Simulation summary

crystal; symmetry; case; theory; work function Φ [eV]
YCo4B4; P42/nmc; (101) surface, ending in half a plane of Y2B2 over Co, Co2B3, Co, Co, Co2B3, Co, Y2B2 and Co; DFT (r2SCAN); 3.4
cubic Al₃Ti; -; (100) facet, top layer 2 Al, then TiAl; DFT (r2SCAN); 4.3
BCo₄La; P6/mmm; (10-10) facet, top layer La₂Co₂, then CoB; DFT (r2SCAN); 2.9
CaBe2Ge2-type Ir₂Si₂Y; -; (001) facet, top layer Y, then Ir; DFT (r2SCAN); 2.5
GeMnNb; P-62m; (0001) facet, top layer Nb₃Ge, then Mn₃Ge₂; DFT (r2SCAN); 3.9
Ba₂NiO₆Os; Fm-3m; (111) facet, top layer BaO₃, then Os; DFT (r2SCAN); 3.5
hexagonal NNi₃; -; (0001) facet, top layer a half-occupied layer of N, then 3 Ni; DFT (r2SCAN); 5.4
NpB4; P4/mbm; (100) surface, ending in NpB over B; DFT (r2SCAN); 3.5
SrNiGe3; I4mm; (001) surface, ending in half a plane of Sr over Ge; DFT (r2SCAN); 2.6
Al₂CrFe₃; Cmmm; (021) facet, top layer a half-occupied layer of Fe, then Al and Fe; DFT (r2SCAN); 4.2
CuS₅Sn₂Ti; Cmc2₁; (001) facet, top layer S, then Sn; r²SCAN+rVV10; 5.6
Ge₂InLa₂; P4/mbm; (210) facet, top layer In, then Ge; DFT (r2SCAN); 3.8
Al₃Ca₈; P-1; (010) facet, top layer a half-occupied layer of Ca, then Ca₂Al; DFT (r2SCAN); 2.8
Ag₃Ca₄Sn; R-3m; (11-20) facet, top layer Ag3Ca4Sn, then Ag3Ca4Sn; DFT (r2SCAN); 3.0
CeGe₂Rh₂; I4/mmm; (103) facet, top layer Rh, then Ge; DFT (r2SCAN); 4.0
Au₂Ga₂HfSc; P-6m2; (10-12) facet, top layer Au, then Au and ScHf; DFT (r2SCAN); 4.2
In₂NTi₆; I4/mmm; (001) facet, top layer Ti, then 2 In; DFT (r2SCAN); 3.8
Sb₂Sc₃Se; Immm; (001) facet, top layer a half-occupied layer of ScSe, then Sc; DFT (r2SCAN); 3.0
NiSi64; P-43m; (110) surface, ending in 16 Si over 16 Si and 16 Si; DFT (r2SCAN); 5.2
Ba3Zn4Si2; C2/m; (100) surface, ending in Zn over Si; DFT (r2SCAN); 3.1
Hf3TiN2; Amm2; (011) surface, ending in Hf over N; DFT (r2SCAN); 3.9
michenerite (BiPdTe); -; (111) facet, top layer Bi, then 4 Pd; r²SCAN+rVV10; 4.3
Al₁₂Mo; Im-3; (211) facet, top layer 2 Al, then Al; DFT (r2SCAN); 4.2
Nb₃NiS₆; P6₃22; (0001) facet, top layer a half-occupied layer of Ni, then 3 S; DFT (r2SCAN); 5.0